crystal & case & theory & remark & result \\
\hline
pristine (-111) facet of m-ZrO2 & surface Zr atom (bonded to 6 O, and to F of the adsorbate; 0.9 Å below the adsorbate-free surface's top heavy atom; one of 3 alike) beside reacted SF4 (split into F3S (on O and Zr) and F (on Zr)), areal coverage of 0.75 per square nanometer & r2SCAN ΔSCF on r2SCAN+rVV10 geometries & its lab check passed, but had no case like this; other products may be lower; less sure for a transition metal in a compound & binding energy offset of the zirconium 3d5/2 photoemission peak from the substrate's own peak 0.08 eV; initial-state contribution to the Zr 3d5/2 core-level shift relative to the substrate peak -0.09 eV; Zr 3d5/2 final-state shift vs. the substrate line 0.17 eV \\
hydroxylated h-La2O3(0001) with 10.0 OH nm⁻² & Zr atom (in C4H12N2Zr; bonded to 2 N, and to 3 O of the surface) of the adsorbed product of the step O-H* + O-Zr(NMe2)3* → (O)2Zr(NMe2)2* + HNMe2 (earlier: Zr(NMe2)4 binds at O-H and loses NMe2 as HNMe2), areal coverage of 0.83 per square nanometer & r2SCAN ΔSCF on r2SCAN+rVV10 geometries & not checked against measurements; one of several forms of this termination; the surface is metastable, as it has a lower form; the product may have lower forms; a little less sure, as it converged slowly; less sure for a transition metal in a compound & Zr 3d5/2 chemical shift relative to Zr bonded to 4 N in gaseous Zr(N(CH3)2)4 -1.50 eV; final-state (screening) part of the Zr 3d5/2 shift (relative to Zr bonded to 4 N in gaseous Zr(NMe2)4) -0.63 eV \\
fully NH-covered TiN(111), with NH on the N sites that continue the bulk lattice & Zr atom (in C6H18N3Zr; bonded to 3 N, and to 3 N of the surface) of the adsorbed product of the step N-H* + Zr(NMe2)4 → N-Zr(NMe2)3* + HNMe2, areal coverage of 1.08 per square nanometer & RPBE ΔSCF on r2SCAN+rVV10 geometries & not checked against measurements; an idealized termination; the product may have lower forms; less sure for a transition metal in a compound & core-level Zr 3d5/2 binding-energy shift (relative to Zr bonded to 4 N in gaseous Zr(NMe2)4, after adding the adsorbate-free surface's work function) -2.17 eV \\
α-cristobalite SiO2(101) with 2.4 OSiMe3 and 2.4 OH per nm² & Zr atom (in a molecule with no bond to the surface; bonded to 4 N) of intact adsorbed Zr(NEtMe)4, coverage 0.61 per nm² & r2SCAN ΔSCF on r2SCAN+rVV10 geometries & not checked against measurements; one of several forms of this termination; less sure for a transition metal in a compound & core-level Zr 3d5/2 binding-energy shift (relative to Zr bonded to 4 N in gaseous Zr(NEtMe)4) -0.60 eV; initial-state part of the Zr 3d5/2 shift (relative to Zr bonded to 4 N in gaseous Zr(NEtMe)4) -0.04 eV; final-state (screening) part of the Zr 3d5/2 shift (relative to Zr bonded to 4 N in gaseous Zr(NEtMe)4) -0.56 eV \\
hydroxylated (0001) surface of α-Al2O3 with a bridging OH density of 15.3 nm⁻² & Zr atom (bonded to 4 O, and to 3 O of the surface) of intact adsorbed Zr(OMe)4, areal coverage of 0.73 per square nanometer & r2SCAN ΔSCF on r2SCAN+rVV10 geometries & not checked against measurements; less sure for a transition metal in a compound & core-level Zr 3d5/2 binding-energy shift (relative to Zr bonded to 4 O in gaseous Zr(OMe)4) -1.41 eV; initial-state part of the Zr 3d5/2 shift (relative to Zr bonded to 4 O in gaseous Zr(OMe)4) -0.40 eV; final-state (screening) part of the Zr 3d5/2 shift (relative to Zr bonded to 4 O in gaseous Zr(OMe)4) -1.01 eV \\